First-principles data

Calculations on CH3CH2I(ads) → CH3CHI(ads) + H(ads) on the Ir(111) surface with harmonic transition-state theory on optB88-vdW//rev-vdW-DF2 (remark: the same calculation in rev-vdW-DF2 missed its lab check on barriers; a reactant or product has no intact minimum) yield a log10 of the forward rate constant in s⁻¹ (200 °C) of 4.4, a log10 of the forward rate constant in s⁻¹ (300 °C) of 5.8, a log10 of the forward rate constant in s⁻¹ (400 °C) of 6.7 and a log10 of the reaction probability per collision from the gas (300 °C) of -1.0.
Calculations on the dissociation step *Ni(CH2CHCH2)2 → *Ni(CH2CHCH2) + *CH2CHCH2 on the (111) facet of Ni with harmonic transition-state theory on optB88-vdW//rev-vdW-DF2 (remark: the same calculation in rev-vdW-DF2 missed its lab check on barriers; close to its periodic image, so may depend on the cell's size; it probably has a faster way to split; DFT didn't follow the whole path) yield a log10 of the forward rate constant in s⁻¹ (200 °C) of 10.2, a log10 of the forward rate constant in s⁻¹ (300 °C) of 10.7, a log10 of the forward rate constant in s⁻¹ (400 °C) of 11.1, a log10 of the backward rate constant in s⁻¹ (300 °C, per site at unit coverages) of 7.7 and a log10 of the reaction probability per collision from the gas (300 °C) of 0.0.
With harmonic transition-state theory on RPBE//rev-vdW-DF2, we obtain for the reaction Cu(hfac)2* → Cu(hfac)* + hfac* on Al-terminated θ-CuAl2(001) precovered with 3.8 C2H5 per nm² (1.83 nm² cell, hfac: hexafluoroacetylacetonate) (remark: the surface itself rearranges; may be too fast, as any rise to the separated fragments isn't counted; further bonds break past the saddle; the reactant is unbound in this method, so this means little) a log10 of the forward rate constant in s⁻¹ (200 °C) of 8.8, a log10 of the forward rate constant in s⁻¹ (300 °C) of 9.3 and a log10 of the forward rate constant in s⁻¹ (400 °C) of 9.6.
Calculations on dissociation of adsorbed CH3CH2CH2 into CH3CH2CH* and H* on Si-terminated t-MoSi2(112) (tetragonal) with harmonic transition-state theory on RPBE//rev-vdW-DF2 (remark: the barrier may be too low, as DFT didn't follow the whole path) yield a log10 of the forward rate constant in s⁻¹ (200 °C) of -2.9, a log10 of the forward rate constant in s⁻¹ (300 °C) of -0.2, a log10 of the forward rate constant in s⁻¹ (400 °C) of 1.8 and a log10 of the backward rate constant in s⁻¹ (300 °C, per site at unit coverages) of 3.6.
Calculations on NO* → N* + O* on Al-terminated RuAl(100) with harmonic transition-state theory on RPBE//rev-vdW-DF2 yield a log10 of the forward rate constant in s⁻¹ (200 °C) of 12.8, a log10 of the forward rate constant in s⁻¹ (300 °C) of 12.8, a log10 of the forward rate constant in s⁻¹ (400 °C) of 12.8 and a log10 of the backward rate constant in s⁻¹ (300 °C, per site at unit coverages) of -4.2.
Calculations on the reaction Rh(acac)* → Rh(CH3C(O)CHC(CH2)O)* + H* on Si-terminated MnP-type RhSi(011) (axes b < a < c) (acac: acetylacetonate) with harmonic transition-state theory on rev-vdW-DF2 (remark: this method missed its lab check on barriers; the barrier may be too low, as DFT didn't follow the whole path) yield a log10 of the forward rate constant in s⁻¹ (200 °C) of 7.4, a log10 of the forward rate constant in s⁻¹ (300 °C) of 8.5, a log10 of the forward rate constant in s⁻¹ (400 °C) of 9.2 and a log10 of the backward rate constant in s⁻¹ (300 °C, per site at unit coverages) of 13.1.
Calculations on the formation of 2 NH2* from N2H4* on Rh(111) with acac preadsorbed at an areal density of 1.3 nm⁻² (1.57 nm² cell, acac: acetylacetonate) with harmonic transition-state theory on RPBE//rev-vdW-DF2 yield a log10 of the forward rate constant in s⁻¹ (200 °C) of 9.5, a log10 of the forward rate constant in s⁻¹ (300 °C) of 10.2, a log10 of the forward rate constant in s⁻¹ (400 °C) of 10.8 and a log10 of the backward rate constant in s⁻¹ (300 °C, per site at unit coverages) of 0.3.
Calculations on the reaction Mo(OH)Cl4* → MoOCl4* + H* on Mo(110) with harmonic transition-state theory on r2SCAN+rVV10//rev-vdW-DF2 (remark: the same calculation in rev-vdW-DF2 missed its lab check on barriers; further bonds break past the saddle) yield a log10 of the forward rate constant in s⁻¹ (200 °C) of 5.3, a log10 of the forward rate constant in s⁻¹ (300 °C) of 6.8, a log10 of the forward rate constant in s⁻¹ (400 °C) of 7.8 and a log10 of the backward rate constant in s⁻¹ (300 °C, per site at unit coverages) of -4.2.
Calculations on CHCHC* dissociation into CHCC* + H* on ScSi(010) (Sc/Si termination, c < a < b setting) with harmonic transition-state theory on rev-vdW-DF2 (remark: this method missed its lab check on barriers) yield a log10 of the forward rate constant in s⁻¹ (200 °C) of -2.2, a log10 of the forward rate constant in s⁻¹ (300 °C) of 0.5 and a log10 of the forward rate constant in s⁻¹ (400 °C) of 2.5.
With harmonic transition-state theory on rev-vdW-DF2, we obtain for dissociation of adsorbed cyclo[CH2CH2CH2CHCH] into cyclo[CH2CH2CHCHCH]* and H* on Co/Si-terminated CoSi2(110) (remark: this method missed its lab check on barriers) a log10 of the forward rate constant in s⁻¹ (200 °C) of 5.5, a log10 of the forward rate constant in s⁻¹ (300 °C) of 6.8, a log10 of the forward rate constant in s⁻¹ (400 °C) of 7.8, a log10 of the backward rate constant in s⁻¹ (300 °C, per site at unit coverages) of 10.3 and a log10 of the reaction probability per collision from the gas (300 °C) of -0.2.
Calculations on the reaction Mo((CH3)3CN)2(HN(CH3)2)(NH)* → Mo((CH3)3CN)2(NH)* + HN(CH3)2* on Mo/N-terminated β-Mo2N(001) with harmonic transition-state theory on optB88-vdW//rev-vdW-DF2 (remark: the same calculation in rev-vdW-DF2 missed its lab check on barriers) yield a log10 of the forward rate constant in s⁻¹ (200 °C) of 10.3, a log10 of the forward rate constant in s⁻¹ (300 °C) of 10.8, a log10 of the forward rate constant in s⁻¹ (400 °C) of 11.1 and a log10 of the backward rate constant in s⁻¹ (300 °C, per site at unit coverages) of 3.0.
With harmonic transition-state theory on r2SCAN+rVV10//rev-vdW-DF2, we obtain for the dissociation step *CH3C(O)NC → *CH3CO + *CN on the (111) facet of Cu (remark: the same calculation in rev-vdW-DF2 missed its lab check on barriers) a log10 of the forward rate constant in s⁻¹ (200 °C) of 0.9, a log10 of the forward rate constant in s⁻¹ (300 °C) of 3.0, a log10 of the forward rate constant in s⁻¹ (400 °C) of 4.5 and a log10 of the backward rate constant in s⁻¹ (300 °C, per site at unit coverages) of 4.3.
With harmonic transition-state theory on RPBE//rev-vdW-DF2, we obtain for the elementary step AlF2I* → AlF2* + I* at the Al/Ni-terminated (110) surface of NiAl (remark: a bond is so stretched that an adsorbate may be little more than its pieces) a log10 of the forward rate constant in s⁻¹ (200 °C) of 11.4, a log10 of the forward rate constant in s⁻¹ (300 °C) of 11.6 and a log10 of the forward rate constant in s⁻¹ (400 °C) of 11.7.
Calculations on the reaction Ru(acac)3* → Ru(acac)2* + acac* on Ru(0001) precovered with 0.6 acac per nm² (1.59 nm² cell, acac: acetylacetonate) with harmonic transition-state theory on RPBE//rev-vdW-DF2 (remark: the barrier may be too high, as the path starts above the reactants' lowest state; DFT didn't follow the whole path; may be too fast, as any rise to the separated fragments isn't counted; the reactant is unbound in this method, so this means little) yield a log10 of the forward rate constant in s⁻¹ (200 °C) of 8.4, a log10 of the forward rate constant in s⁻¹ (300 °C) of 9.1 and a log10 of the forward rate constant in s⁻¹ (400 °C) of 9.7.
Calculations on the elementary step Ta(HF)NF2(ad) → TaNF2(ad) + HF(ad) on ε-TaN(10-11) terminated by N atoms with harmonic transition-state theory on rev-vdW-DF2 (remark: this method missed its lab check on barriers; freeing the products takes more than this barrier; a reactant or product has no intact minimum; further bonds break past the saddle) yield a log10 of the forward rate constant in s⁻¹ (200 °C) of 11.9, a log10 of the forward rate constant in s⁻¹ (300 °C) of 12.1 and a log10 of the forward rate constant in s⁻¹ (400 °C) of 12.2.
With harmonic transition-state theory on r2SCAN+rVV10//rev-vdW-DF2, we obtain for the reaction TiCpCl* → TiCl* + (Cp)* on Al-terminated Al3Ti(110) (remark: the same calculation in rev-vdW-DF2 missed its lab check on barriers; only an estimate, as no saddle converged) a log10 of the forward rate constant in s⁻¹ (200 °C) of -3.0, a log10 of the forward rate constant in s⁻¹ (300 °C) of -0.2, a log10 of the forward rate constant in s⁻¹ (400 °C) of 1.8 and a log10 of the backward rate constant in s⁻¹ (300 °C, per site at unit coverages) of 8.3.
With harmonic transition-state theory on RPBE//rev-vdW-DF2, we obtain for the reaction CH3OH* → CH3* + OH* on W(110) (remark: a structure isn't fully relaxed) a log10 of the forward rate constant in s⁻¹ (200 °C) of 2.7, a log10 of the forward rate constant in s⁻¹ (300 °C) of 4.6, a log10 of the forward rate constant in s⁻¹ (400 °C) of 5.9, a log10 of the backward rate constant in s⁻¹ (300 °C, per site at unit coverages) of -8.3 and a log10 of the reaction probability per collision from the gas (300 °C) of -9.2.
With harmonic transition-state theory on r2SCAN+rVV10//rev-vdW-DF2, we obtain for the reaction Ni(CH2CHCH2)(Cp)* → Ni(Cp)* + CH2CHCH2* on Ni-terminated δ-Ni2Si(100) (axes b < a < c) (remark: the same calculation in rev-vdW-DF2 missed its lab check on barriers; the saddle is mainly another motion than the bond's breaking) a log10 of the forward rate constant in s⁻¹ (200 °C) of 10.6, a log10 of the forward rate constant in s⁻¹ (300 °C) of 11.0, a log10 of the forward rate constant in s⁻¹ (400 °C) of 11.3, a log10 of the backward rate constant in s⁻¹ (300 °C, per site at unit coverages) of 7.3 and a log10 of the reaction probability per collision from the gas (300 °C) of 0.0.
With harmonic transition-state theory on RPBE//rev-vdW-DF2, we obtain for the reaction cyclo[C(CH2CH3)(Si)CHCHCHCH]* → (EtCp)* + Si* on Ru/Si-terminated CsCl-type RuSi(110) a log10 of the forward rate constant in s⁻¹ (200 °C) of 8.4, a log10 of the forward rate constant in s⁻¹ (300 °C) of 9.4, a log10 of the forward rate constant in s⁻¹ (400 °C) of 10.1 and a log10 of the backward rate constant in s⁻¹ (300 °C, per site at unit coverages) of 11.2.
With harmonic transition-state theory on optB88-vdW//rev-vdW-DF2, we obtain for the cleavage of adsorbed SiCl2F into adsorbed SiCl2 and one F adatom on the Si-terminated (021) face of TiSi2 in the C49 structure (lattice constants ordered a < c < b) (remark: the same calculation in rev-vdW-DF2 missed its lab check on barriers) a log10 of the forward rate constant in s⁻¹ (200 °C) of 4.0, a log10 of the forward rate constant in s⁻¹ (300 °C) of 5.6, a log10 of the forward rate constant in s⁻¹ (400 °C) of 6.7 and a log10 of the backward rate constant in s⁻¹ (300 °C, per site at unit coverages) of 5.9.
Calculations on the ALD surface step Al(N(CH3)2)(CH3)2* → Al(CH3)2* + N(CH3)2* on the Al/Sc-terminated Al3Sc(111) slab with harmonic transition-state theory on r2SCAN+rVV10//rev-vdW-DF2 (remark: the same calculation in rev-vdW-DF2 missed its lab check on barriers) yield a log10 of the forward rate constant in s⁻¹ (200 °C) of 6.8, a log10 of the forward rate constant in s⁻¹ (300 °C) of 7.9, a log10 of the forward rate constant in s⁻¹ (400 °C) of 8.7, a log10 of the backward rate constant in s⁻¹ (300 °C, per site at unit coverages) of 8.4 and a log10 of the reaction probability per collision from the gas (300 °C) of 0.0.
With harmonic transition-state theory on r2SCAN+rVV10//rev-vdW-DF2, we obtain for CH2OH dissociation into CH2 and OH on the Si-terminated (011) surface of IrSi (lattice axes b < a < c) (remark: the same calculation in rev-vdW-DF2 missed its lab check on barriers) a log10 of the forward rate constant in s⁻¹ (200 °C) of 12.3, a log10 of the forward rate constant in s⁻¹ (300 °C) of 12.5, a log10 of the forward rate constant in s⁻¹ (400 °C) of 12.6 and a log10 of the backward rate constant in s⁻¹ (300 °C, per site at unit coverages) of -1.7.
With harmonic transition-state theory on optB88-vdW//rev-vdW-DF2, we obtain for scission of surface-bound CH3C into surface-bound CH3 and a carbon adatom on the Al termination of Al3Ta(110) (remark: the same calculation in rev-vdW-DF2 missed its lab check on barriers) a log10 of the forward rate constant in s⁻¹ (200 °C) of -7.1, a log10 of the forward rate constant in s⁻¹ (300 °C) of -3.5 and a log10 of the forward rate constant in s⁻¹ (400 °C) of -1.0.
Calculations on the elementary step CHCCHCCH* → CHCCHCC* + H* at the Al/Ir-terminated (110) surface of IrAl with harmonic transition-state theory on rev-vdW-DF2 (remark: this method missed its lab check on barriers; a much lower path may exist) yield a log10 of the forward rate constant in s⁻¹ (200 °C) of 1.5, a log10 of the forward rate constant in s⁻¹ (300 °C) of 3.6, a log10 of the forward rate constant in s⁻¹ (400 °C) of 5.2 and a log10 of the backward rate constant in s⁻¹ (300 °C, per site at unit coverages) of 2.9.
Calculations on the reaction Ti(C2H4)CpCl2* → TiCpCl2* + C2H4* on Al-terminated γ-TiAl(110) with harmonic transition-state theory on r2SCAN+rVV10//rev-vdW-DF2 (remark: the same calculation in rev-vdW-DF2 missed its lab check on barriers; the slab's lower magnetic state isn't used) yield a log10 of the forward rate constant in s⁻¹ (200 °C) of 7.6, a log10 of the forward rate constant in s⁻¹ (300 °C) of 8.6 and a log10 of the forward rate constant in s⁻¹ (400 °C) of 9.3.
With harmonic transition-state theory on rev-vdW-DF2, we obtain for the rearrangement of Ti(NH2)F* into Ti(HF)(NH)* on the N/Ti termination of TiN(100) (remark: this method missed its lab check on barriers; probably too high; only an estimate, as no saddle converged; a reactant or product has no intact minimum) a log10 of the forward rate constant in s⁻¹ (200 °C) of -15.5, a log10 of the forward rate constant in s⁻¹ (300 °C) of -10.1 and a log10 of the forward rate constant in s⁻¹ (400 °C) of -6.3.
With harmonic transition-state theory on r2SCAN+rVV10//rev-vdW-DF2, we obtain for the reaction (EtCp)* → cyclo[C(CHCH3)CHCHCHCH]* + H* on Si-terminated NiSi2(111) (remark: the same calculation in rev-vdW-DF2 missed its lab check on barriers) a log10 of the forward rate constant in s⁻¹ (200 °C) of 5.9, a log10 of the forward rate constant in s⁻¹ (300 °C) of 7.0, a log10 of the forward rate constant in s⁻¹ (400 °C) of 7.7 and a log10 of the backward rate constant in s⁻¹ (300 °C, per site at unit coverages) of 2.7.
With harmonic transition-state theory on rev-vdW-DF2, we obtain for splitting of AlH(CH3)F* into AlHF* + CH3* on the mixed aluminum/rhodium-terminated RhAl(110) surface (remark: this method missed its lab check on barriers) a log10 of the forward rate constant in s⁻¹ (200 °C) of 4.7, a log10 of the forward rate constant in s⁻¹ (300 °C) of 6.1, a log10 of the forward rate constant in s⁻¹ (400 °C) of 7.1 and a log10 of the reaction probability per collision from the gas (300 °C) of 0.0.
Calculations on the elementary step SiCl2F* → SiClF* + Cl* at the Ni/Si-terminated (111) surface of NiSi with harmonic transition-state theory on optB88-vdW//rev-vdW-DF2 (remark: the same calculation in rev-vdW-DF2 missed its lab check on barriers) yield a log10 of the forward rate constant in s⁻¹ (200 °C) of 9.9, a log10 of the forward rate constant in s⁻¹ (300 °C) of 10.4, a log10 of the forward rate constant in s⁻¹ (400 °C) of 10.8 and a log10 of the backward rate constant in s⁻¹ (300 °C, per site at unit coverages) of 5.9.
Calculations on the reaction CH2NH2* → CH2NH* + H* on Al/Co-terminated CoAl(110) with harmonic transition-state theory on optB88-vdW//rev-vdW-DF2 (remark: the same calculation in rev-vdW-DF2 missed its lab check on barriers) yield a log10 of the forward rate constant in s⁻¹ (200 °C) of 5.7, a log10 of the forward rate constant in s⁻¹ (300 °C) of 7.0, a log10 of the forward rate constant in s⁻¹ (400 °C) of 8.0 and a log10 of the backward rate constant in s⁻¹ (300 °C, per site at unit coverages) of -0.8.
With harmonic transition-state theory on rev-vdW-DF2, we obtain for the reaction CoH(PF3)4* + H* → Co(PF3)4* + H2* on Co/Si-terminated CoSi(100) (remark: this method missed its lab check on barriers) a log10 of the forward rate constant in s⁻¹ (200 °C, per site at unit coverages) of 9.9, a log10 of the forward rate constant in s⁻¹ (300 °C, per site at unit coverages) of 10.6, a log10 of the forward rate constant in s⁻¹ (400 °C, per site at unit coverages) of 11.0 and a log10 of the backward rate constant in s⁻¹ (300 °C, per site at unit coverages) of 8.5.